Calculated properties

At the r2SCAN+D3(BJ) level, Mg4La2PtAg (Amm2) shows a N(E) within ~0.2 eV of EF of 0.505 states/eV per atom.
According to HSE06, the (100) surface of NbNiAs (Pnma) (9.4 Å film) has a N(E) within ~0.2 eV of EF of 0.414 states/eV per atom.